Simulation summary

According to transition-state theory on optB88-vdW//r²SCAN+rVV10, the reaction EtI → I* + C2H5* (EtI = iodoethane) on TiN(100) (clean surface) (1.16 nm² supercell, gas pressure 10 Pa) (remark: r2SCAN+rVV10 missed its lab check on sticking probabilities; no saddle was found) has a base-10 logarithm of the per-site forward rate in s⁻¹ at 250 °C, assuming no reverse reaction of 4.3. According to transition-state theory on optB88-vdW//r²SCAN+rVV10, the reaction Hf(MeCp)2Me(OMe) → Hf(MeCp)2(OMe)* + Me* (Hf(MeCp)2Me(OMe) = methoxo(methyl)bis(methylcyclopentadienyl)hafnium) on pristine amorphous HfO₂ (1.19 nm² supercell, gas pressure 10 Pa) (remark: r2SCAN+rVV10 missed its lab check on sticking probabilities; crowded by its periodic images; no saddle was found; one patch of a glass that a learned potential made; the adsorbed molecule has a nearly broken bond) has a base-10 logarithm of the per-site forward rate in s⁻¹ at 250 °C, assuming no reverse reaction of 4.1.